DFT results

Q: What does r2SCAN give for Nb substituting for Cr (site 2 of 2) in ScAgCr2O8 (I-4m2) (1 in 6)?
A: The lattice constant a is 6.938 Å, the lattice constant c is 6.217 Å, the mean distance from the doped site to its 4 nearest neighbours is 1.848 Å and the change in volume per atom is 1.103 %.

Task: estimate the PBEsol result for PtSeTe (P3m1).
Answer: volume 22 Å³/atom